compound  space group  system  theory  remark  result
rhombohedral Ru2Sb3  R-3c  using the Fe2Sb3 cell parameters  HSE12  -  density of states within about 0.2 eV of the Fermi level 0.432 states/eV per atom
tetragonal NbSbTi  I4/mmm  -  r²SCAN+rVV10  -  density of states within about 0.2 eV of the Fermi level 0.669 states/eV per atom
La2Ni2SnSiN2  P4mm  -  DFT-r2SCAN  -  density of states within about 0.2 eV of the Fermi level 0.457 states/eV per atom; shear modulus (Hill average) 56.83 GPa; Young's modulus (Hill average) 148.4 GPa; elastic constant C11 169.7 GPa; elastic constant C12 98.60 GPa; elastic constant C13 96.08 GPa
orthorhombic Ga2O2ScY5  Amm2  shear strain of +4.5% between the [010] and [100] directions  BLYP  -  density of states within about 0.2 eV of the Fermi level 0.754 states/eV per atom
tetragonal BaCuGa3  I4mm  ε_biax = +2.4% in the (001) plane  DFT-PBEsol  -  density of states within about 0.2 eV of the Fermi level 0.442 states/eV per atom; energy relative to the unstrained cell 6.137 meV/atom; mean in-plane stress, positive in tension 1.950 GPa
tetragonal Au4Ca2GaGe3  P-4m2  +0.5% [001] uniaxial strain  DFT-r2SCAN  -  density of states within about 0.2 eV of the Fermi level 0.390 states/eV per atom
rhombohedral CuGePSe  R3m  ε_biax = +1.5% in the (10-10) plane  r²SCAN-L  -  density of states within about 0.2 eV of the Fermi level 0.160 states/eV per atom; mean Fermi velocity 3.620 10⁵ m/s
rhombohedral ordered In0.25Ga0.75Ni  R-3m  +4.5% [11-20] uniaxial strain  DFT-r2SCAN  -  density of states within about 0.2 eV of the Fermi level 0.417 states/eV per atom; energy relative to the unstrained cell 9.042 meV/atom; uniaxial stress, positive in tension 5.255 GPa
tetragonal CuIr3La2Tl4  P-4m2  -  DFT-r2SCAN  -  density of states within about 0.2 eV of the Fermi level 0.422 states/eV per atom
trigonal CInMoNb  P-3m1  -  DFT-PBEsol  -  density of states within about 0.2 eV of the Fermi level 0.519 states/eV per atom; shear modulus (Hill average) 97.62 GPa; Young's modulus (Hill average) 247.5 GPa; elastic constant C11 292.9 GPa; elastic constant C12 92.87 GPa; elastic constant C13 132.7 GPa
RbGeO  I4/mmm  at 3 GPa  revTPSS  -  density of states within about 0.2 eV of the Fermi level 0.211 states/eV per atom
tetragonal Al2CuNi  P4/mmm  ε_biax = -1% in the (001) plane  DFT (LDA)  -  density of states within about 0.2 eV of the Fermi level 0.218 states/eV per atom; mean Fermi velocity 9.171 10⁵ m/s; energy relative to the unstrained cell 1.385 meV/atom; mean in-plane stress, positive in tension -1.722 GPa
trigonal Ga2Pt2Zn  P-3m1  -  TM  -  density of states within about 0.2 eV of the Fermi level 0.288 states/eV per atom
rutile-type O2W  -  -  rev-vdW-DF2  doubtful  density of states within about 0.2 eV of the Fermi level 0.296 states/eV per atom; energy relative to the R3m structure 22.49 meV/atom
tetragonal Al5Co4Mo  P4/mmm  -  AM05  -  density of states within about 0.2 eV of the Fermi level 0.656 states/eV per atom
HfRhCuZn  I-4m2  -  DFT-r2SCAN  -  density of states within about 0.2 eV of the Fermi level 0.346 states/eV per atom; mean Fermi velocity 2.880 10⁵ m/s
trigonal S2Se4Ti2Zr  P3m1  -  OFR2  -  density of states within about 0.2 eV of the Fermi level 0.284 states/eV per atom
YMnRh2  P4/mmm  -  r²SCAN+SOC  -  density of states within about 0.2 eV of the Fermi level 0.364 states/eV per atom; largest spin moment on one atom 4.078 μB; largest orbital moment on one atom, in size 0.023 μB
tetragonal CuPd2Pt  P4/mmm  -  MVS  -  density of states within about 0.2 eV of the Fermi level 0.891 states/eV per atom; mean Fermi velocity 3.967 10⁵ m/s
monoclinic Ag6Au2Fe  C2/m  -  DFT-HSE06  -  density of states within about 0.2 eV of the Fermi level 0.275 states/eV per atom; spin polarisation near the Fermi level -11.72 %; largest spin moment on one atom 3.667 μB
cubic AuTi3  Pm-3n  using the Zr3Au cell parameters  DFT-PBEsol  -  density of states within about 0.2 eV of the Fermi level 1.399 states/eV per atom
cubic CaO3Tl  Pm-3m  -  optB88-vdW  -  density of states within about 0.2 eV of the Fermi level 0.483 states/eV per atom; shear modulus (Hill average) 34.46 GPa; Young's modulus (Hill average) 92.06 GPa; elastic constant C11 199.5 GPa; elastic constant C12 40.23 GPa; elastic constant C44 18.11 GPa
hexagonal GaMnOs6  P-6m2  -  r²SCAN+SOC  -  density of states within about 0.2 eV of the Fermi level 0.984 states/eV per atom
hexagonal Cu5Mo  P-62m  -  DFT-r2SCAN  -  density of states within about 0.2 eV of the Fermi level 0.500 states/eV per atom; shear modulus (Hill average) 59.59 GPa; Young's modulus (Hill average) 161.1 GPa; elastic constant C11 276.7 GPa; elastic constant C12 169.3 GPa; elastic constant C13 108.3 GPa
Ca2Cu3AlSn4  P-4m2  on the lattice of Ca2Cu3AlGe4  optB88-vdW  -  density of states within about 0.2 eV of the Fermi level 0.190 states/eV per atom
tetragonal Au2Lu3Pt  P4/mmm  -  DFT (LDA)  -  density of states within about 0.2 eV of the Fermi level 0.529 states/eV per atom
orthorhombic CoPd5  Cmmm  external pressure of 7.5 GPa  optB88-vdW+SOC  -  density of states within about 0.2 eV of the Fermi level 1.410 states/eV per atom; largest spin moment on one atom 2.042 μB; largest orbital moment on one atom, in size 0.122 μB
LaIrCu  Imma  -  DFT (LDA)  -  density of states within about 0.2 eV of the Fermi level 0.472 states/eV per atom
hexagonal Ga2La  P6/mmm  -  DFT-PBEsol  -  density of states within about 0.2 eV of the Fermi level 0.569 states/eV per atom; mean Fermi velocity 4.471 10⁵ m/s
hexagonal AsSb  P6_3/mmc  -  DFT (LDA)  -  density of states within about 0.2 eV of the Fermi level 0.452 states/eV per atom; mean Fermi velocity 9.486 10⁵ m/s
hexagonal TaTi5  P-62m  +2.4% [0001] uniaxial strain  DFT-HSE06  -  density of states within about 0.2 eV of the Fermi level 1.023 states/eV per atom; energy relative to the unstrained cell 7.022 meV/atom; uniaxial stress, positive in tension 5.384 GPa
rhombohedral AlN2Ti  R-3m  -  optPBE-vdW  -  density of states within about 0.2 eV of the Fermi level 0.357 states/eV per atom; mean Fermi velocity 4.609 10⁵ m/s